* NbNiAl$_{2}$ [Fm$\bar{3}$m, no. 225]: MACE-MPA-0 (machine-learned potential) lowest optical-branch frequency at the BZ center (negative for an imaginary mode) 122.4 1/cm
* BaCaNb$_{2}$O$_{6}$ [Amm2, no. 38]: SevenNet-0 (machine-learned potential) lowest optical-branch frequency at the BZ center (negative for an imaginary mode) 39.13 1/cm
* TiNi$_{2}$Sb [P6$_{3}$/mmc, no. 194]: SevenNet-0 (machine-learned potential) lowest optical-branch frequency at the BZ center (negative for an imaginary mode) 40.04 1/cm
* KTaO3 [Pm-3m], +2.4% biaxial strain in the (111) plane, other dimensions held: MACE-MPA-0 (machine-learned potential) lowest optical-branch frequency at the BZ center (negative for an imaginary mode) -181.2 1/cm
* RbKMg2F6 [Fm-3m]: GGA-PBE lowest optical-branch frequency at the BZ center (negative for an imaginary mode) 107.5 1/cm, one-third of the trace of the high-frequency dielectric tensor 2.127, long-wavelength index of refraction (isotropic average) 1.458, birefringence Δn (n$_{e}$ − n$_{o}$) 0.000
* KAu2Br3 [Cmcm]: PET-OMAD-S (machine-learned potential) lowest optical-branch frequency at the BZ center (negative for an imaginary mode) -38.04 1/cm
* SnO$_{2}$ [P4$_{2}$/nmc, no. 137]: GGA-PBEsol lowest optical-branch frequency at the BZ center (negative for an imaginary mode) -30.40 1/cm
* IrSi$_{2}$ [Fm$\bar{3}$m, no. 225]: r²SCAN lowest optical-branch frequency at the BZ center (negative for an imaginary mode) 271.2 1/cm
* B1 RbH, (001) in-plane biaxial strain of +1.5%: PET-MAD-S 1.6 (machine-learned potential) lowest optical-branch frequency at the BZ center (negative for an imaginary mode) 401.3 1/cm
* quartz (SiO$_{2}$) [P3$_{2}$21, no. 154], (0001) in-plane biaxial strain of +2%: non-SCC DFTB (tight binding) lowest optical-branch frequency at the BZ center (negative for an imaginary mode) 96.50 1/cm
* In$_{3}$PAsSb [Imm2, no. 44]: r2SCAN+D3(BJ) lowest optical-branch frequency at the BZ center (negative for an imaginary mode) 39.15 1/cm
* Ga$_{2}$S$_{2}$Te [I4/mmm, no. 139]: PET-MAD-S 1.6 (machine-learned potential) lowest optical-branch frequency at the BZ center (negative for an imaginary mode) 46.22 1/cm